Os in P63/mmc, freestanding 4.97 nm thick membrane with (0001) surface orientation, made, 23-atomic-layer film with current flowing along [11-20] at 300 K by PBEsol + non-self-consistent spin-orbit coupling on rescaled r2SCAN geometries (remark: not checked against measurements) -> conductance per unit width in the ballistic limit 74.5 G₀/nm, ballistic conductance normalised to cross-sectional area 1.17 ×10¹⁵ S/m², conductance per unit cross section relative to bulk in the ballistic limit 1.03, fraction of bulk conductivity at the same constant scattering time 0.971